Calculated properties

According to HSE06, orthorhombic Mg$_{8}$AuAl$_{2}$ (001) in Immm (slab thickness = 14.3 Å) has a work function of 4.03 eV.

According to HISS, orthorhombic Sc$_{6}$Ir$_{5}$Pt (010) in Cmmm (slab thickness = 6.6 Å) has a work function of 4.29 eV.

According to GGA-PBEsol, tetragonal ScNi$_{2}$Al$_{2}$ (100) in P4/nmm (slab thickness = 7.6 Å) has a work function of 4.22 eV.

According to GGA-PBEsol, cubic ZrNi$_{2}$Sn (110) in Fm$\bar{3}$m (slab thickness = 11.0 Å) has a work function of 4.11 eV.

According to HISS, a slab model of the (10$\bar{1}$1) surface of SrZn$_{2}$ (ca. 14 Å thick, outermost strontium exchanged for europium) has a work function of 2.78 eV.

According to BEEF-vdW, the (10-10) surface of Y2HfN3 in P-3m1 (8.6 Å film) has a work function of 3.58 eV.

According to r²SCAN, a slab model of the (110) surface of TiV$_{5}$ (approx. thickness: 14 Å, orientation: {211} (parent cubic basis), substitution: Cr for outermost V) has a work function of 4.29 eV.

At the GGA-PBEsol level, hexagonal Ti$_{3}$Nb$_{3}$GeSi$_{2}$ (10$\bar{1}$0) in P$\bar{6}$2m (slab thickness = 17.7 Å) shows a work function of 4.25 eV.

According to WC, the (001) surface of Sr5Ca2 in C2/c (5.3 Å film) has a work function of 1.32 eV.

According to r²SCAN, a (11-20) film of Sc4InAl (about 7 Å thick) has a work function of 3.90 eV.

At the optB88-vdW level, rhombohedral RbCrSe$_{2}$ (11$\bar{2}$0) in R$\bar{3}$m (slab thickness = 3.8 Å) shows a work function of 3.30 eV.

At the rev-vdW-DF2 level, an I substitutional on Te in a sheet of Ga$_{2}$S$_{2}$Te (on 1 of 12 sublattice sites) shows a work function of 5.38 eV.

According to GGA-PBEsol, a slab model of the (10$\bar{1}$0) surface of Sc$_{2}$Co$_{3}$Al (~9 Å thick, indexed on the ordered crystal's axes) has a work function of 3.49 eV.

According to r2SCAN+D3(BJ)+SOC, cubic MgYCu$_{2}$ (110) in Fm$\bar{3}$m (slab thickness = 11.6 Å) has a work function of 3.26 eV.

According to HSE06, monoclinic PtPd$_{2}$Au (11$\bar{2}$0) in C2/m (slab thickness = 4.2 Å) has a work function of 4.85 eV.

At the GAM level, the (101) surface of Hf5NbRu4 in P4/mmm (12.6 Å film) shows a work function of 3.64 eV.

At the SOGGA level, trigonal Ti$_{6}$Sn$_{2}$O (0001) in P$\bar{3}$m1 (slab thickness = 14.2 Å) shows a work function of 4.32 eV.

According to r²SCAN, the (11-20) surface of Co2NiAl in R3m (3.8 Å film) (remark: doubtful) has a work function of 4.33 eV.

At the GGA-PBEsol level, monoclinic CoNiSi$_{2}$ (001) in P2$_{1}$ (slab thickness = 13.3 Å) shows a work function of 4.83 eV.

According to LDA, hexagonal Y$_{3}$AuAl$_{3}$Si$_{2}$ (10$\bar{1}$0) in P$\bar{6}$2m (slab thickness = 17.9 Å) has a work function of 3.07 eV.

According to r²SCAN, orthorhombic MgY$_{3}$Ir$_{3}$Zn$_{2}$ (010) in Amm2 (slab thickness = 6.1 Å) has a work function of 3.08 eV.

According to HSE12+SOC, monoclinic HfTa$_{2}$MoC$_{4}$ (010) in C2/m (slab thickness = 4.7 Å) has a work function of 4.03 eV.

According to r2SCAN+rVV10, orthorhombic Co$_{6}$GaAl$_{5}$ (010) in Cmmm (slab thickness = 6.0 Å) has a work function of 4.96 eV.

According to vdW-DF3-opt2, tetragonal YPdBi$_{2}$ (101) in P4/nmm (slab thickness = 8.2 Å) has a work function of 4.39 eV.